Computed values

crystal, symmetry, system, method, remark, result
Sr4Ba5, I4/mmm, -, r²SCAN+SOC, -, density of states within about 0.4 eV of the Fermi level 1.419 states/eV per atom
AgAu2, Cmcm, -, hybrid DFT (HSE06), doubtful: it includes the strain energy of another functional's geometry, formation energy -0.05 eV/atom
AlAuLu, P31m, "zinc dopant on an aluminum site (ZnAl), 1/9 substitution", PET-OMat-S (machine-learned potential), -, substitution energy 0.33 eV
Y2ZrRh3, P-3m1, "(10-10) surface, 8.2 Å film", MS-B86bl, -, density of states within about 0.2 eV of the Fermi level 0.522 states/eV per atom